Formula	Space group	System	Method	Remark	Magnetic moment [μB/atom]
ErTlSe2	R-3m, #166	-	EV93	-	0.71
FeNi2O4	Fd-3m	-	DFT-r2SCAN	doubtful: two programs disagree under PBEsol	1.14
Mg2Eu	P63/mmc	-	DFT-r2SCAN	-	2.51
Ca2CrNbO6	P2_1/c, #14	-	HSE12	not the ground state	0.30
Mn4CoAl5	P4/mmm, #123	(110) surface, 3.9 Å thick film	DFT-PBEsol	-	1.10
WFe2Ni	I-4m2	(100) surface, 3.6 Å film	optB86b-vdW	-	1.26
Ir6NiGa5	-	(001)-oriented film, around 13 Å thick, {110} surface in the parent cubic setting, substitutional Al on the outermost Ga sites	DFT-PBEsol	-	0.06
CoRuCu10	Cm, #8	-	HSE12	-	0.28